Calculated properties

At the PET-MAD-S 1.6 (machine-learned potential) level, m-hafnium(IV) oxide (-3% uniaxial strain along [001], other dimensions held) shows an energy relative to the unstrained structure of 8.926 meV atom⁻¹ and a uniaxial stress σ (positive in tension) of -7.521 GPa.

At the DFT-PBEsol level, platinum palladium nickel silicide (PtPd₂NiSi₄) [P4mm, No. 99] (-3.6% biaxial strain in the (001) plane) shows an energy relative to the unstrained structure of 33.16 meV atom⁻¹ and a half-trace of the in-plane stress tensor (compression negative) of -10.41 GPa.

At the PET-OMAD-S+D3(BJ) (machine-learned potential) level, Ga₇InSe₄S₄ [Cm, No. 8] (+1% uniaxial strain along [010]) shows an energy relative to the unstrained structure of 0.602 meV atom⁻¹ and a uniaxial stress σ (positive in tension) of 0.856 GPa.

According to EAM (force field), Al₃Ni₂ intermetallic [R-3m, No. 166] (+1% biaxial strain in the (11-20) plane) has an energy relative to the unstrained structure of 1.106 meV atom⁻¹ and a half-trace of the in-plane stress tensor (compression negative) of 1.221 GPa.

At the MACE-MPA-0 (machine-learned potential) level, Zn4Ga2O7 [P63/mmc] (+1.5% uniaxial strain along [11-20], other dimensions held) shows an energy relative to the unstrained structure of 1.660 meV atom⁻¹ and a uniaxial stress σ (positive in tension) of 2.971 GPa.

According to revPBE, diniobium pentoxide [Cmmm, No. 65] (-2.4% uniaxial strain along [100]) (remark: doubtful: it includes the strain energy of another functional's geometry) has an energy relative to the unstrained structure of 10.56 meV atom⁻¹.

According to PET-MAD-S 1.6 (machine-learned potential), La4N3F3 [P2/m] (-4.5% biaxial strain in the (001) plane, other dimensions held) has an energy relative to the unstrained structure of 51.27 meV atom⁻¹ and a half-trace of the in-plane stress tensor (compression negative) of -11.35 GPa.

At the EAM (force field) level, B2 ZrCu (-1% uniaxial strain along [110]) shows an energy relative to the unstrained structure of 0.893 meV atom⁻¹ and a uniaxial stress σ (positive in tension) of -1.726 GPa.

At the SevenNet-0 (machine-learned potential) level, strontium zirconium tin oxide (Sr₂ZrSnO₆) [C2/m, No. 12] (+0.75% biaxial strain in the (001) plane) shows an energy relative to the unstrained structure of 1.212 meV atom⁻¹ and a half-trace of the in-plane stress tensor (compression negative) of 1.828 GPa.

According to PET-OMat-S (machine-learned potential), a two-dimensional structure of vanadium(IV) telluride (+1.5% uniaxial strain in its plane, at right angles to a shortest lattice vector) has an energy relative to the unstrained structure of 1.094 meV atom⁻¹ and a 2D uniaxial stress σ (positive in tension) of 0.618 N/m.

At the PET-MAD-S 1.6 (machine-learned potential) level, CdZnSe2 [P3m1] (+1% biaxial strain in the (0001) plane, other dimensions held) shows an energy relative to the unstrained structure of 1.828 meV atom⁻¹ and a half-trace of the in-plane stress tensor (compression negative) of 1.121 GPa.

According to PET-OMat-S (machine-learned potential), Ni3B [Pnma] (+1.2% uniaxial strain along [010]) has an energy relative to the unstrained structure of 0.805 meV atom⁻¹ and a uniaxial stress σ (positive in tension) of 2.254 GPa.

According to MACE-MPA-0 (machine-learned potential), ZrTi2N3 [Immm] (-1% biaxial strain in the (001) plane) has an energy relative to the unstrained structure of 2.950 meV atom⁻¹ and a half-trace of the in-plane stress tensor (compression negative) of -4.535 GPa.

According to PET-MAD-S 1.6 (machine-learned potential), NiLaBN [P4/nmm, No. 129] (+1.5% biaxial strain in the (100) plane) has an energy relative to the unstrained structure of 3.618 meV atom⁻¹ and a half-trace of the in-plane stress tensor (compression negative) of 2.993 GPa.

According to DFT (LDA), magnesium cadmium zinc selenide (Mg₆CdZnSe₈) [Cmmm, No. 65] (-0.5% biaxial strain in the (100) plane) has an energy relative to the unstrained structure of 0.532 meV atom⁻¹ and a half-trace of the in-plane stress tensor (compression negative) of -0.773 GPa.

At the DFT-PBE level, zirconium titanium vanadium nitride (ZrTi₄V₂N₇) [R3m, No. 160] (-1% biaxial strain in the (0001) plane) (remark: doubtful) shows an energy relative to the unstrained structure of 3.083 meV atom⁻¹.

At the PET-OMAD-S (machine-learned potential) level, lanthanum palladium antimonide (LaPd₂Sb₂) [P4/nmm, No. 129] (+3.38% shear strain between [110] and [001]) (remark: doubtful: the cells may differ in a second way, such as a distortion that only some of them made, so their differences needn't come from the stated change) shows an energy relative to the unstrained structure of 0.142 meV atom⁻¹ and a τ of 0.655 GPa.

According to AM05, Cd₄S₃Se [Amm2, No. 38] (+3% uniaxial strain along [010], other dimensions held) has an energy relative to the unstrained structure of 6.333 meV atom⁻¹ and a uniaxial stress σ (positive in tension) of 2.582 GPa.

According to MACE-MPA-0 (machine-learned potential), PdCo [R-3m] (-1.5% biaxial strain in the (0001) plane) (remark: not the ground state) has an energy relative to the unstrained structure of 7.627 meV atom⁻¹ and a half-trace of the in-plane stress tensor (compression negative) of -6.319 GPa.

At the SevenNet-l3i5 (machine-learned potential) level, TiMo [Cmmm] (-0.5% uniaxial strain along [010]) shows an energy relative to the unstrained structure of 0.165 meV atom⁻¹ and a uniaxial stress σ (positive in tension) of -0.659 GPa.

At the PET-MAD-S 1.6+D3(BJ) (machine-learned potential) level, TiSiC₂ [P6₃mc, No. 186] (-1.6% biaxial strain in the (11-20) plane) shows an energy relative to the unstrained structure of 7.538 meV atom⁻¹ and a half-trace of the in-plane stress tensor (compression negative) of -6.532 GPa.

According to PET-MAD-S 1.6 (machine-learned potential), tantalum niobium carbide (Ta₅NbC₃) [Cm, No. 8] (-3% biaxial strain in the (100) plane) has an energy relative to the unstrained structure of 40.08 meV atom⁻¹ and a half-trace of the in-plane stress tensor (compression negative) of -16.15 GPa.

At the SevenNet-0 (machine-learned potential) level, VMn [Pm-3m] (+3.6% shear strain between [001] and [110]) shows an energy relative to the unstrained structure of -0.442 meV atom⁻¹ and a τ of -0.366 GPa.

At the DFT-PBE level, tantalum niobium oxide (TaNbO₅) [Pmn2₁, No. 31] (+2% uniaxial strain along [001]) shows an energy relative to the unstrained structure of 3.495 meV atom⁻¹ and a uniaxial stress σ (positive in tension) of 4.040 GPa.

According to MACE-MPA-0 (machine-learned potential), InPb4Te5 [I4/mmm] (-2% uniaxial strain along [100]) has an energy relative to the unstrained structure of 1.715 meV atom⁻¹ and a uniaxial stress σ (positive in tension) of -0.791 GPa.

According to DFT-PBE, Al₄P₃As [Cm, No. 8] (+2.4% biaxial strain in the (001) plane) has an energy relative to the unstrained structure of 10.54 meV atom⁻¹ and a half-trace of the in-plane stress tensor (compression negative) of 3.240 GPa.

According to CHGNet 0.3.0 (machine-learned potential), tungsten niobium chromium nitride (W₂NbCrN₄) [P3m1, No. 156] (+2% biaxial strain in the (0001) plane) has an energy relative to the unstrained structure of 9.484 meV atom⁻¹ and a half-trace of the in-plane stress tensor (compression negative) of 6.788 GPa.

At the DFT-PBE level, lead(II) titanate [Amm2, No. 38] (+1.5% biaxial strain in the (001) plane, other dimensions held) shows an energy relative to the unstrained structure of 5.007 meV atom⁻¹ and a half-trace of the in-plane stress tensor (compression negative) of 4.345 GPa.

According to PET-OMat-S (machine-learned potential), cubic tricesium antimonide (-3% uniaxial strain along [110], other dimensions held) has an energy relative to the unstrained structure of 2.742 meV atom⁻¹ and a uniaxial stress σ (positive in tension) of -0.605 GPa.

At the rigid-ion Morse (force field) level, ilmenite-type manganese metastannate [R-3, No. 148] (-1.5% biaxial strain in the (0001) plane) shows an energy relative to the unstrained structure of 5.345 meV atom⁻¹ and a half-trace of the in-plane stress tensor (compression negative) of -4.759 GPa.

At the PET-MAD-S 1.6 (machine-learned potential) level, Cs3RbPt2Cl12 [P-4m2] (+6.75% shear strain between [001] and [100]) shows an energy relative to the unstrained structure of 3.752 meV atom⁻¹ and a τ of 0.577 GPa.

According to DFT (LDA), NiPtGeSi [Pmn2₁, No. 31] (+3% uniaxial strain along [010], other dimensions held) (remark: doubtful) has an energy relative to the unstrained structure of 9.634 meV atom⁻¹.